Computed values

ωB97M-V//ωB97X-D3(BJ) gives the gas-phase abstraction Rh(C2H4)2(acac) + O → Rh(CH3C(O)CHC(CH2)O)(C2H4)2 + OH (acac: acetylacetonate) (remark: this method missed its lab check on transition metals' reaction enthalpies) an enthalpy of reaction at 298 K of -34.0 kJ/mol, a free enthalpy of reaction Δ_rG at 100 °C and 1 bar of -43.5 kJ/mol, a free enthalpy of reaction Δ_rG at 200 °C and 1 bar of -46.6 kJ/mol, a free enthalpy of reaction Δ_rG at 300 °C and 1 bar of -49.8 kJ/mol and a free enthalpy of reaction Δ_rG at 400 °C and 1 bar of -53.2 kJ/mol.
HSE06 on r2SCAN geometries gives a Zn atom (bonded to 4 O; to 3 O without the defect; 2.56 Å from the defect) at interstitial H (charge -1; as a hydroxyl; nearest metals Zn at 2.6 Å, Zn at 2.6 Å, Zn at 2.6 Å, Ga at 2.7 Å and Zn at 2.7 Å) in amorphous In-Ga-Zn oxide (In:Ga:Zn = 1:3:6) (remark: such values missed their lab check; a learned potential made the glass; metals trap two of the electrons, and in HSE06 such forms are almost never as stable as charge +1; includes a lasting rearrangement of the glass) a C_Q (e²qQ/h) of ⁶⁷Zn of 18.8 MHz.
harmonic transition-state theory on optB88-vdW//rev-vdW-DF2 gives the reaction chd* → cyclo[CH2CHCHCHCHCH]* + H* on Mo/Si-terminated tetragonal MoSi2(110) (chd: 1,3-cyclohexadiene) (remark: the same calculation in rev-vdW-DF2 missed its lab check on barriers; the barrier may be too low, as DFT didn't follow the whole path) a base-10 logarithm of the forward reaction rate constant in s⁻¹ at 200 °C of 3.8, a base-10 logarithm of the forward reaction rate constant in s⁻¹ at 300 °C of 5.4, a base-10 logarithm of the forward reaction rate constant in s⁻¹ at 400 °C of 6.6, a 300 °C reverse rate constant per site at unit coverages, log10(k/s⁻¹) of 7.1 and a log10 of the probability of reaction per surface impingement from the gas at 300 °C of 0.0.
rev-vdW-DF2 gives the band of the Si-O stretch of OH bonded to Si (the lower in wavenumber of 2 such; one mode per cell) at the reacting site after the step O-H* + SiMe3(NMe2) → O-SiMe2(NMe2)* + CH4 on amorphous SiO2 with 4.1 OH per nm² (1.5 nm² cell) (remark: one small patch, and a learned potential made the glass; the product may have lower forms) an average length of the bonds undergoing the stretching vibration of 1.638 Å.
HSE06 on r2SCAN geometries gives heavily lead-doped 4H-SiC (P6_3mc) with 1.56% silicon-site substitution (7.6×10²⁰ cm⁻³) (periodically repeated neutral dopants, h site coordinated by 4 C, r2SCAN lattice constants of the pristine host, site symmetry 3m, no SOC) (remark: not checked against measurements) a theoretical bandgap of the undoped material of 3.136 eV.
harmonic transition-state theory on optB88-vdW//rev-vdW-DF2 predicts that HBr dissociation (HBr* → Br* + H*) on Al/Sc-terminated Al3Sc(111) carrying 8.6 preadsorbed Br per square nanometre (surface cell area 1.16 nm²) (remark: the same calculation in rev-vdW-DF2 missed its lab check on clean surfaces' barriers; the barrier may be too low, as DFT didn't follow the whole path) has a base-10 logarithm of the forward reaction rate constant in s⁻¹ at 200 °C of 4.8, a base-10 logarithm of the forward reaction rate constant in s⁻¹ at 300 °C of 6.0, a base-10 logarithm of the forward reaction rate constant in s⁻¹ at 400 °C of 6.9, a 300 °C reverse rate constant per site at unit coverages, log10(k/s⁻¹) of 3.7 and a log10 of the reactive sticking coefficient at 300 °C, neglecting site blocking by the layer of -6.1.
DFT-r2SCAN predicts that an O atom (of a hydroxyl; neighbours Zn at 1.99 Å (which has 4 O), Zn at 2.02 Å (4 O), Zn at 2.02 Å (3 O); H at 1.001 Å; 1.0 Å from the defect) at interstitial H (charge -1; as a hydroxyl; nearest metals Zn at 2.1 Å, Zn at 2.3 Å, Zn at 2.4 Å, In at 2.5 Å and In at 2.7 Å) in amorphous In-Ga-Zn-O (In:Ga:Zn = 2:1:3) (remark: such values missed their lab check; a learned potential made the glass; the structure isn't a minimum in HSE06; metals trap two of the electrons, and in HSE06 such forms are almost never as stable as charge +1; includes a lasting rearrangement of the glass) has a ¹⁷O quadrupolar coupling constant C_Q of -3.98 MHz and a quadrupole asymmetry parameter η of 0.26.
HSE06 on r2SCAN geometries gives an O atom (bonded to 1 In and 2 Ga; 2.60 Å from the defect) at an O vacancy with one H 2.9 Å away (charge -1; as H on metal; the missing O was bonded to 2 Ga and 1 Zn; the metals nearest to the vacant site are In at 2.1 Å, In at 2.1 Å, Zn at 2.2 Å, Zn at 3.3 Å and Ga at 3.4 Å) in amorphous In-Ga-Zn-O (In:Ga:Zn = 2:1:2) (remark: such values missed their lab check; a learned potential made the glass; it may ionize in a larger cell; metals trap two of the electrons, and in HSE06 such forms are almost never as stable as charge +1; includes a lasting rearrangement of the glass) a ¹⁷O quadrupolar coupling constant C_Q of 5.20 MHz.
transition-state theory on HSE06//r2SCAN+rVV10 with r2SCAN+rVV10's prefactor gives a lone iron adatom on monolayer MoSe2 (remark: the same calculation in r2SCAN+rVV10 missed its lab check on barriers; assumes that the spin changes freely along the path; only a scale, as the barrier is under 3 kT) a Γ_hop per path in the easiest direction at 250 °C of 1.9e+12 s⁻¹ and a Γ_hop per path in the easiest direction at 400 °C of 3.2e+12 s⁻¹.
r2SCAN-D4//ωB97X-D3(BJ) gives the reactant complex of the gas-phase reaction Mo(CO)5 + SiH(OSiH3)3 → MoH(Si(OSiH3)3)(CO)5 (singlet; second reactant: a molecular model of a hydride; surface modeled: silica) (remark: not checked against measurements) a H − H(separated reactants) at 298 K of -79.0 kJ/mol.
ωB97M-V/C-PCM//B3LYP-D4 predicts that the aqueous In–As oxidation reaction between H2O2 and the In(OH)2(H2O)–AsH2 molecular cluster model of InAs (3 additional explicit waters, etchant concentration 1 mol L⁻¹, via a stepwise oxidation mechanism, not the lowest route located) (remark: this method missed its lab check; probably too high, as this functional overestimates saddles with a long O-O bond; the metal has fewer neighbors than in many solids, so may react far more easily than its film; the metal may hold too few waters; ωB97M-V's barriers on metals are below measured ones) has a largest free energy barrier at 25 °C measured from the reactants or any preceding minimum of 116.0 kJ/mol.
ωB97M-V/SMD//B3LYP-D4 predicts that SiF3-SiH3 + CH3CO3H + HF in water, oxidation at the Si-Si bond (cluster model of silicon) (microsolvated by 3 additional waters, 1 M etchant with its components preassociated, oxidation via a stepwise route) (remark: this method missed its lab check; the change with temperature is unreliable) has a largest free energy barrier at 80 °C measured from the reactants or any preceding minimum of 60.8 kJ/mol and a log₁₀(k_TST/s⁻¹) per bond (80 °C, [preassociated etchant] = 1 M) of 3.9.
PBE0-D3(BJ) on r2SCAN+rVV10 geometries gives the reaction Si-Si + CH3OH → Si-OCH3 + H-Si of one molecule with one Si-Si bond in a-SiC:H with 42 at.% H (modeled as Si40C44H60) (for a typical Si–Si bond of 2.38 Å, with 3 C and 1 Si neighbors on the attacked atom and 3 C and 1 Si on the leaving atom, whose other bonds make angles of 97°, 109° and 115° with this bond) (remark: the same calculation in r2SCAN+rVV10 missed its lab check on reaction energies; the glass is a bond-switching model; other bonds change too) a reaction energy relative to the gas-phase molecule and the pristine glass (negative = exothermic) of 0.90 eV.
RPBE//r2SCAN+rVV10 gives the reaction ZrCl2* + F* + HCl(g) → ZrCl3* + HF(g) at a top Zr atom (originally bonded to 6 F; already out on the surface, 6.4 Å from its lattice site) on fluorinated m-ZrO2(-111), F areal density 18.0 × 10¹⁴ cm⁻² (after surface restructuring, in a cell of 1.33 nm²) (remark: not checked against measurements; the surface has many rebuilt forms, and lower ones may exist; the surface is metastable, as it has a lower form) a ligand uptake energy (negative = exothermic) of 0.37 eV.
r2SCAN with a full core hole gives an O atom (neighbours Ga at 1.79 Å (which has 4 O), Ga at 1.84 Å (4 O), In at 2.23 Å (6 O)) in a-InGaZnO4 (cooling rate 3 K/ps) (quenched structure 5, no defects, broadening of 1 eV, energy axis shifted so the ZnO peak matches experiment) (remark: such values missed their lab check; a learned potential made the glass) a leading-edge position of the O K-edge XAS at σ_abs = 0.25 Mb of 531.95 eV, a centre of gravity of the oxygen K-edge X-ray absorption spectrum over 528–548 eV of 538.82 eV, an energy of the 1st of 3 peaks in the oxygen K-edge X-ray absorption spectrum of 535.4 eV, a hν at the 2nd of 3 O K-edge absorption maxima of 538.4 eV and an energy position of peak 3 of 3 in the O K-edge absorption spectrum of 546.1 eV.
optB88-vdW//rev-vdW-DF2 gives Al/Ru-terminated RuAl(110) with adsorbed cyclo-CH2CH2CH2CH2CHCH (remark: the same calculation in rev-vdW-DF2 missed its lab check on binding energies) a Gibbs adsorption energy within the harmonic approximation at 200 °C and 10 Pa of 0.00 eV, a Gibbs adsorption energy within the harmonic approximation at 300 °C and 10 Pa of 0.26 eV and a Gibbs adsorption energy within the harmonic approximation at 400 °C and 10 Pa of 0.52 eV.
DFT-HSE06 gives an ordinary near-interface As–As bond in Al2O3/GaAs(001) (As-terminated substrate) (1.5 Å into the GaAs from interface 2, the lower As-terminated (001) face of GaAs against Al2O3, total charge +1, reaction: among the atoms of As-H-As, a step that breaks As-H, As-As and O-Al and forms As-As, As-Al and O-H) (remark: one path at one site in one model; a more direct path may be much lower; an end point may not be fully relaxed; more than one step, with one saddle converged; the products have a lower arrangement; not checked against measurements) an activation energy of the reverse reaction of 0.53 eV.
HSE06 on r2SCAN geometries predicts that a Ga atom (bonded to 4 O; 3.97 Å from the defect) at interstitial H (charge -1; as H on metal; nearest metals Zn at 1.7 Å, Ga at 1.7 Å, Ga at 3.2 Å, Ga at 3.3 Å and Ga at 3.4 Å) in amorphous Ga-Zn mixed oxide with a molar Ga-to-Zn ratio of 2:1 (remark: such values missed their lab check; a learned potential made the glass; usually not the lowest form at this charge; includes a lasting rearrangement of the glass) has a C_Q(⁷¹Ga) of 24.8 MHz.
G0W0@ωB97X-D3(BJ)//ωB97X-D3(BJ) gives gaseous AlHI2 (name: hydridodiiodoaluminium) (remark: not checked against measurements) a binding energy of occupied level 2, counted from the highest, with levels of like energy grouped of 10.3 eV, a binding energy of occupied level 3, counted from the highest, with levels of like energy grouped of 10.7 eV, a binding energy of occupied level 4, counted from the highest, with levels of like energy grouped of 11.6 eV, a binding energy of occupied level 5, counted from the highest, with levels of like energy grouped of 12.0 eV, a binding energy of occupied level 6, counted from the highest, with levels of like energy grouped of 14.6 eV and a binding energy of occupied level 7, counted from the highest, with levels of like energy grouped of 21.3 eV.
HSE06-D3(BJ)//r2SCAN+rVV10 gives the etch step NF3(g) → F (on 1 Ga) + NF2 (on 1 As) (NF3 breaking its N-F bond) on uncovered GaAs (110) crystal face (1.35 nm² surface cell) (remark: not checked against measurements) an adsorption energy ΔE_ads of the unreacted species (more negative = more strongly bound) of -0.20 eV and a reaction energy from separated reactants to product of -1.95 eV.
DFT-r2SCAN predicts that ZB ZnS containing 8.33% magnesium (cation basis) (cell and ions relaxed to zero stress, single Zn44Mg4S48 SQS cell) (remark: not checked against measurements) has a unit-cell edge length a of 5.413 Å.
DFT-PBEsol gives a supported Au_5 cluster on Mo(110) with a half-monolayer (2×1) adlayer of O in 3-fold hollows (most favorable adsorption geometry found, cluster unreacted with the surface) (remark: the same calculation in r2SCAN+rVV10 missed its lab check; a larger cell may hold a lower, longer shape) an average adatom–adatom binding energy per atom of the cluster, isolated-adatom reference (positive = attractive) of 0.00 eV, an energy to remove one atom from the cluster as an isolated adatom of -0.19 eV, an energy per atom relative to the bulk metal of 0.49 eV, a binding energy per atom relative to free atoms (positive = bound) of 3.25 eV and a ΔE of fission into supported clusters of size 3 and 2 of -0.83 eV.
r2SCAN on HSE06 geometries gives a N–Sc defect pair (NO–ScZr) in monoclinic zirconium dioxide (space group P2_1/c) (charge -1, spin 1/2, on the O site with 4 Zr at a mean 2.21 Å, about C1 symmetry, nucleus: Zr with 6 O at 2.09 to 2.25 Å and 1 N at 2.21 Å, 2.21 Å from the atom with the most spin) (remark: this charge is never the stable one; the isotropic part is numerically unsure by about 3 MHz; the isotropic part lacks core polarization; in a test radical the isotropic part was over 25% off the all-electron value) an a_iso(⁹¹Zr) of 11.6 MHz.
DFT-r2SCAN predicts that an O atom (bonded to 1 In and 3 Ga; 3.56 Å from the defect) at an O vacancy holding one H (charge -1; as H on metal; the missing O was bonded to 3 In and 1 Ga; nearest metals Ga at 1.8 Å, In at 2.2 Å, In at 2.4 Å, In at 2.7 Å and Ga at 2.8 Å) in amorphous In-Ga mixed oxide with a molar In-to-Ga ratio of 1:2 (remark: not checked against measurements; a learned potential made the glass; metals trap two of the electrons, and in HSE06 such forms are almost never as stable as charge +1; includes a lasting rearrangement of the glass; without the cell's charged background, about 0.2 eV higher per unit of positive charge; with the core hole its sign may differ) has an O 1s BE shift (initial state only) vs. mean O BE of the defect-free film of 0.20 eV and an initial-state ΔBE(O 1s) vs. the same atom without the defect of 0.09 eV.